Simulation summary

At the r2SCAN+rVV10 level, pyroxene-type BiGaO<sub>3</sub> shows a V/N of 13.7 Å^3/atom.

According to r2SCAN+rVV10, Cs<sub>2</sub>KBiBr<sub>6</sub> (P-3m1) has a V/N of 41.2 Å^3/atom.

According to PBEsol, SmCd<sub>3</sub> (P6<sub>3</sub>/mmc) has a V/N of 23.1 Å^3/atom.

According to PBE, AgRuO<sub>3</sub> (R-3c) has a V/N of 13.2 Å^3/atom.

At the r2SCAN+rVV10 level, Gd<sub>3</sub>NCl<sub>6</sub> (Cm) shows a V/N of 22.1 Å^3/atom.

According to r2SCAN+U, MnFeIn<sub>2</sub>O<sub>6</sub> (P-6m2) has a V/N of 11.7 Å^3/atom.

According to r2SCAN+U, Na<sub>2</sub>FeO<sub>4</sub> (Fd-3m) has a V/N of 12.2 Å^3/atom.

At the r2SCAN+rVV10 level, KLu<sub>2</sub>PS<sub>2</sub> (R-3m) shows a V/N of 23.4 Å^3/atom.

At the HSEsol level, K3P (P-3c1) shows a V/N of 33.9 Å^3/atom.

At the r²SCAN level, CoRuO<sub>4</sub> (I4<sub>1</sub>md) shows a V/N of 9.5 Å^3/atom.

According to r²SCAN, YMg2Ag3 (P-3m1) has a V/N of 20.2 Å^3/atom.

At the r2SCAN+U level, LiFeCrNbO<sub>6</sub> (R3) shows a V/N of 10.3 Å^3/atom.